Calculated properties

| Compound | Case | Method | Remark | Offset of the average oxygen 1s minus indium 3d binding-energy difference from the crystalline In2O3 value [eV] | Average O 1s − Ga 2p core-level binding energy difference minus that of crystalline β-Ga2O3 [eV] | Offset of the average oxygen 1s minus zinc 2p binding-energy difference from the crystalline ZnO value [eV] |
|---|---|---|---|---|---|---|
| amorphous In-Ga-Zn oxide (In:Ga:Zn = 2:3:1) | defect-free, quenched sample 6 | HSE06 ΔSCF on r2SCAN geometries | such values missed their lab check; a learned potential made the glass | 0.22 | -0.28 | -0.33 |